First-principles data

r²SCAN predicts that Sc2Hf8Sn2N9 in R-3m has a cell volume per atom of 13.2 Å^3/atom. HSE06 predicts that Co3InSnS2 in R-3m has a theoretical direct gap Eg^dir of 0.83 eV and a theoretical band gap with SOC of 0.62 eV. r²SCAN predicts that MnFe14Ge in Cmmm has a formation energy of 0.00 eV/atom. r²SCAN predicts that CaW3N6 in P63/mcm (remark: the magnetic order is undecided) has a magnetic moment per atom of 0.14 μB per atom. r²SCAN gives Cu2Ga2TeSe3 in C2 a modulus of rigidity of 31 GPa and an elastic modulus of 80 GPa. the study of doping limits (r²SCAN, against HSE06's band edges) predicts that ordered Cd0.5Zn0.5GeO3 in C2/c has a p-type doping limit relative to the valence band maximum of 1.75 eV and an n-type doping limit below the CBM of -0.80 eV. r²SCAN gives a (112)-oriented PdIr2O6 surface in P42/mnm an E_vac − EF of 6.24 eV. r²SCAN gives ordered Mn3Fe2Ge2.5Si0.5 in P1 a compression modulus of 115 GPa. r²SCAN predicts that a (110)-oriented LiRh2Al surface in Fm-3m has an E_vac − EF of 4.40 eV. r²SCAN predicts that a (001)-oriented Na2PtCuAl4Ge2 surface in I4/mmm has an E_vac − EF of 2.21 eV. r²SCAN+rVV10 gives Ac16Ga8AsN23 in P2 a theoretical density of 9.11 g cm⁻³, an energy relative to competing phases of 55 meV/atom and a cohesive energy (E_coh) of 5.33 eV/atom. HSE06 gives Li6Gd2UN6 in P-31m a theoretical direct gap Eg^dir of 2.56 eV. r²SCAN predicts that Eu3GaO in P4/mbm has a formation energy of -1.45 eV/atom. r²SCAN+rVV10 predicts that PaTe2 in P-3m1 has a theoretical density of 7.19 g cm⁻³. r²SCAN predicts that a (121)-oriented MgBeGeO4 surface in Pnma has a specific surface energy of 1.60 J/m2. r²SCAN gives Pt7Al in Fm-3m a compression modulus of 258 GPa.